First-principles data

An As-on-Mg substitution (AsMg) in MgZn7Se8 (space group No. 216) (ordered phase of the alloy) was studied in r2SCAN meta-GGA, where its shortest As–Se separation, defect charge +2 equals 2.50 Å, its Δr(As) from the lattice site, q = +2 equals 0.01 Å, its shortest As–Se separation, defect charge +1 equals 2.56 Å, its Δr(As) from the lattice site, q = +1 equals 0.06 Å, its shortest As–Se separation, defect charge 0 equals 2.59 Å and its Δr(As) from the lattice site, q = 0 equals 0.78 Å.